According to r2SCAN+rVV10 with HSE06 band edges, a NaCl-type LiH(100)/cubic BaSnO3(100) heterostructure has a valence band offset (LiH relative to BaSnO3) of 1.08 eV and a conduction band offset (LiH relative to BaSnO3) of 2.46 eV. According to r2SCAN+rVV10 with HSE06 band edges, P-31m SrSb2O6(10-12) on R-3 MgTiO3(01-12) has a valence band offset (SrSb2O6 relative to MgTiO3) of -1.09 eV and a conduction band offset (SrSb2O6 relative to MgTiO3) of -1.51 eV. According to r2SCAN+rVV10 with HSE06 band edges, R-3m Sr3P2O8(0001) on P42/mnm MgF2(101) has a valence band offset (Sr3P2O8 relative to MgF2) of 4.77 eV and a conduction band offset (Sr3P2O8 relative to MgF2) of 2.67 eV. According to r2SCAN+rVV10 with HSE06 band edges, a tetragonal Ba4Sb2O(001)/kesterite-type Cu2ZnSnS4(100) heterostructure has a valence band offset (Ba4Sb2O relative to Cu2ZnSnS4) of 0.357 eV and a conduction band offset (Ba4Sb2O relative to Cu2ZnSnS4) of -0.0169 eV.